Compound  Symmetry  Theory  Volume [Å³ per atom]
C₂₂H₃₄N₂Ni₂O₂₀  #2  r2SCAN+rVV10  8.6
ZrTiMoIr  #216  DFT (r2SCAN)  16.5
RbAs₄O₆At  #191  r2SCAN+rVV10  18.9
Rb₅NbS₄F₂  #38  r2SCAN+rVV10  31.4
ZnFe₂AsO₄  #15  r2SCAN+U  11.4
Y7Pd3  P63mc  DFT (r2SCAN)  27.1
Zr₄AuC₂S  #187  DFT (r2SCAN)  16.3
Rb₃Np₃SnS₈  #166  r2SCAN+rVV10  29.5